Computed values

Ta<sub>2</sub>B (I4/m, No. 87), O interstitial defect (O<sub>i</sub>); r2SCAN; binding energy (BE) of one additional O atom: 0.82 eV; volume occupied by a single inserted O atom: 10.3 Å³; ΔM<sub>tot</sub> of the cell on adding one O atom: 0.00 μ_B
HAsO<sub>3</sub> (C2/c, No. 15); rev-vdW-DF2; formation energy from the elements: -1.1 eV per atom
Al<sub>2</sub>O<sub>3</sub> (011) surface (P-1, No. 2); r2SCAN; surface energy γ: 1.4 J m-2 [experiment: Al2O3 (phase not stated): mean surface energy 0.905 J/m² (polycrystal)]
V<sub>2</sub>CuO<sub>6</sub> (C2/c, No. 15); HSE06; formation energy from the elements: -2.0 eV per atom